First-principles data

Crystal & Symmetry & Case & Theory & Result \\
\hline
BN & - & neutral B vacancy in a sheet, 32-atom cell & LDA & valence band maximum below the vacuum level 6.20 eV \\
(010)-oriented Al$_2$GeSiO$_7$ surface & Cm & d$_{slab}$ = 11.8 Å & SevenNet-0+D3(BJ) (machine-learned potential) & surface energy per unit area 1.87 J/m² \\